Computed values

Within optB88-vdW//rev-vdW-DF2, the CH3C(O)O + O → CH2C(O)O + OH reaction with all species adsorbed on Mo(321) (remark: not checked against measurements) is found to have a reaction energy (each species adsorbed separately) of 0.63 eV. the reaction CHNH2* → CNH2* + H* on Al-terminated Al3Ta(110) was studied in optB88-vdW//rev-vdW-DF2 (remark: not checked against measurements), where its reaction energy (each species adsorbed separately) equals 0.78 eV. SiClOCH(CH2N(CH3)2)(CH3)* → dmap* + SiCl* on Si-terminated NiSi2(111) (dmap: 1-dimethylamino-2-propoxide) was studied in rev-vdW-DF2 (remark: not checked against measurements), where its reaction energy (each species adsorbed separately) equals -0.21 eV. Within r2SCAN+rVV10//rev-vdW-DF2, the reaction Ta(HBr)NBr3* → TaNBr3* + HBr* on N-terminated ε-TaN(10-11) (remark: this method puts whole depositions too far uphill) is found to have a reaction energy (each species adsorbed separately) of -1.00 eV. Within r2SCAN+rVV10, the ligand transfer O* + Hhfac → O-H* + hfac*, which hands hfac to a top Co atom (originally bonded to 5 O) on clean CoO(100) (1.42 nm² slab cell) (remark: not checked against measurements; a structure isn't fully relaxed) is found to have a reaction energy (from the separated reactants to the product) of -2.07 eV. Within r2SCAN+rVV10//rev-vdW-DF2, the reaction Rh(acac)3* + H* → Rh(acac)2* + Hacac* on Rh(111) (Hacac: acetylacetone (enol), acac: acetylacetonate) (remark: this method puts whole depositions too far uphill; the slab's lower magnetic state isn't used) is found to have a reaction energy (each species adsorbed separately) of -1.36 eV. cyclo[CCCH2CHCHCHCHCH2]* + * → cyclo[CCCH2CHCHCHCHCH]* + H* on IrAl(110) (Al/Ir-terminated) was studied in optB88-vdW//rev-vdW-DF2 (remark: not checked against measurements), where its reaction energy (each species adsorbed separately) equals 0.18 eV. Within PBE0-D3(BJ) on r2SCAN+rVV10 geometries, the reaction Si-Si + H2 → Si-H + H-Si of one molecule with one Si-Si bond in hydrogenated a-Si containing 10 atomic percent hydrogen (represented by H12Si108) (one typical bond, r = 2.33 Å, CN = 4 for the attacked Si and 4 for the leaving Si, all neighbors Si, leaving-atom angles to the bond 89°/111°/134°) (remark: the same calculation in r2SCAN+rVV10 missed its lab check on reaction energies; a learned potential made the glass; some cells of the glass have a lower form) is found to have a reaction energy (from the free gas and the empty glass, negative if favourable) of 0.77 eV. Within ωB97M-V//r2SCAN+rVV10, the reaction O-H* + HfCp(NMe2)3 → O-Hf(C5H5)(NMe2)2* + HNMe2 (HfCp(NMe2)3 = (cyclopentadienyl)tris(dimethylamido)hafnium) at a full inhibitor layer of 1,3-dimethylimidazol-2-ylidene (bound by IMe + H* → C5H9N2*; 0.7 per nm²) on amorphous SiO2 film surface with an areal OH density of 4.1/nm² (in-plane cell area 1.45 nm²) (remark: not checked against measurements; one patch of a glass that a learned potential made; the separated products may be too high; the slab has a lower form) is found to have a reaction energy (from the separated reactants to the separated products) of -1.75 eV. Within rev-vdW-DF2, the elementary step CH3CH2CHC* → CH3CHCHC* + H* at the Ni/Si-terminated (111) surface of NiSi (remark: not checked against measurements) is found to have a reaction energy (each species adsorbed separately) of 0.05 eV. Within r2SCAN+rVV10//rev-vdW-DF2, Ru(10-15): cyclo[CCHCHCHCHCH]* → cyclo[CCCHCHCHCH]* + H* (remark: not checked against measurements) is found to have a reaction energy (each species adsorbed separately) of 0.12 eV. the reaction PH3* → PH2* + H* on Ir(111) was studied in rev-vdW-DF2 (remark: not checked against measurements), where its reaction energy (each species adsorbed separately) equals -0.77 eV.